{"compound": "Ba2GaO3Br", "space_group": "P4/nmm", "method": "DFT-PBEsol", "compression modulus [GPa]": 42}